Calculated properties

r2SCAN meta-GGA gives Sc3RuPt2Ga3 (P-62m) a shortest Ru–Ga distance of 2.59 Å, a shortest Pt–Ga distance of 2.68 Å and a shortest Sc–Pt distance of 2.80 Å.

r2SCAN+U predicts that Ba2InMoO6 (I4/mmm) has a shortest Mo–O distance of 1.90 Å, a shortest In–O distance of 2.15 Å and a shortest Ba–O distance of 2.92 Å.

r2SCAN meta-GGA predicts that FeRuRhSi (F-43m) has a shortest Fe–Ru distance of 2.55 Å, a shortest Rh–Si distance of 2.55 Å and a shortest Ru–Si distance of 2.55 Å.

r2SCAN meta-GGA gives NiPt2Te4 (C2/m) a shortest Ni–Te distance of 2.67 Å and a shortest Pt–Te distance of 2.71 Å.